Simulation summary

Within r²SCAN+rVV10, MgIn₂Se₄ (#2) is found to have a volumetric mass density of 4.96 g cm⁻³, an E_hull (compound itself excluded from the hull) of -14 meV/atom and an E_coh of 3.48 eV/atom.
Within PBEsol, Reuss's bound at 300 K, NbB2 (P63/mmc) is found to have a Reuss lower bound on the bulk modulus at T = 300 K from GGA-PBEsol of 226 GPa.
Within r²SCAN+rVV10, calibrated, SbIO₆ (#148) (element: Sb) is found to have a ¹²¹Sb isomer shift of 8.46 mm/s.
RbTa(PO₄)₂ (#15) was studied in r²SCAN, where its average volume per atom equals 16 Å³/atom.
Li₁₂Zn₃Al₃Sn₂ (#44) (wavelength: 800, thickness: 10) was studied in PBEsol, for the best-conducting or the mean polarisation, where its lowest plasmon energy for the most conductive or the average polarisation equals 1.83 eV.
Within r²SCAN+rVV10, CsGaTe₂ (#15) is found to have a volumetric mass density of 4.79 g cm⁻³, an E_hull (compound itself excluded from the hull) of 30 meV/atom and an E_coh of 3.07 eV/atom.
VO (Pmmn) was studied in HSE06, where its calculated VBM–CBM gap equals 3.4 eV.
YSeI (#59) was studied in PBE, where its volumetric mass density equals 4.00 g cm⁻³, its E_hull (compound itself excluded from the hull) equals -16 meV/atom and its E_coh equals 4.43 eV/atom.